First-principles data

An ordered alloy formed by replacing 1 out of every 8 Ti atoms with Mn in titanium nitride TiN (space group Fm-3m, #225) (neutral Ti7MnN8 cell of symmetry Fm-3m, in tension along [100], other stresses relaxed) was studied in DFT-r2SCAN, where its Mn-N bond length (most elongated bond of this type) under a tensile strain of 0% equals 2.167 Å, its Mn-N bond length (most elongated bond of this type) under a tensile strain of 1% equals 2.193 Å, its Mn-N bond length (most elongated bond of this type) under a tensile strain of 2.5% equals 2.234 Å, its Mn-N bond length (most elongated bond of this type) under a tensile strain of 5% equals 2.304 Å, its Mn-N bond length (most elongated bond of this type) under a tensile strain of 7.5% equals 2.373 Å and its Mn-N bond length (most elongated bond of this type) under a tensile strain of 10% equals 2.443 Å.